Compound	Space group	System	Method	Remark	Result
Ba2AgSi(11-20) surface	R3m, #160	9.1 Å film	DFT (PBEsol)	-	work function 2.55 eV
In2GaAlN4	Amm2	neutral Al vacancy, 32-atom cell	BEEF-vdW	doubtful: the cell, or its vacuum, may be too small for this result	net spin moment of the cell 1 μB; largest spin moment on one atom 0.273 μB
La2Ru2Ga2C(1 0 0) surface	C2/m, #12	12.9 Å film	N12	-	calculated band gap 0.00 eV
Sc3PtNi2	P4/mmm, #123	Zr dopant on a Sc site (8-fold site), 1 in 12	DFT (PBEsol)	-	density of states within about 0.4 eV of the Fermi level 0.699 states/eV per atom
Ta2VO6	P-31m	(11-20) surface, 10.3 Å film	LDA+U	-	electron affinity 4.40 eV
Sc3RuAl2	P4/mmm, #123	-	HSE06 hybrid DFT	-	density of states within about 0.4 eV of the Fermi level 0.279 states/eV per atom
ZrV2Ga4	I4/mmm, #139	-	r2SCAN meta-GGA	-	volume 15.2 Å³ per atom
LaPtAuAl2(1 0 0) surface	P4/nmm, #129	8.7 Å film	r2SCAN meta-GGA	-	density of states within about 0.2 eV of the Fermi level 0.601 states/eV per atom
Ti2N2S(0 1 0) surface	Cmc2_1, #36	5.9 Å film	HSE06 hybrid DFT	-	calculated band gap 2.70 eV
Zr2CuAl5	Pbam, #55	Hf dopant on a Zr site, 1 in 8	DFT-LDA	doubtful: it includes the strain energy of another functional's geometry	substitution energy 0.34 eV
PtTa2Se6	C2/m	sheet, 1 layer	optB88-vdW	doubtful	work function 5.22 eV
IrCo	Pnma	(001) surface, 10.3 Å film	HISS	-	magnetic moment 1.66 μB per atom
Cs2SnCl6(10-10) surface	P-3m1, #164	18.7 Å film	r2SCAN meta-GGA	-	ionization energy 6.56 eV
CaMgTi2O6	R3, #146	-	r2SCAN meta-GGA	-	lattice constant a 5.182 Å; lattice constant c 14.28 Å
Mg2Ga5	I4/mmm, #139	neutral Mg-on-Ga antisite defect (9-fold site), 28-atom cell	DFT (PBEsol)	-	mean outward shift of the defect site's first shell of neighbours 0.026 Å; largest shift of a host atom 0.269 Å
Sc6ZnTe2	P-62m, #189	-	r2SCAN meta-GGA	-	lattice constant a 7.753 Å; lattice constant c 3.859 Å; density 4.880 g/cm³; mean distance to the nearest neighbour 2.889 Å; shortest distance between two atoms 2.712 Å